Simulation summary

According to optB88-vdW, YAl2ScO6 (P1) (remark: doubtful) has a direction-averaged hole mass mh (harmonic mean) of 5.328 mₑ.
According to r2SCAN meta-GGA, Li4Ta3NbO12 (Im-3m) (remark: doubtful) has a direction-averaged hole mass mh (harmonic mean) of 1.621 mₑ.
According to optPBE-vdW, Ag2MnZrSe4 (Fmm2) has a direction-averaged hole mass mh (harmonic mean) of 0.824 mₑ and a max. atomic spin moment ms of 4.169 Bohr magnetons.
According to r2SCAN meta-GGA, MgZnSe2 (R3m) has a direction-averaged hole mass mh (harmonic mean) of 0.378 mₑ.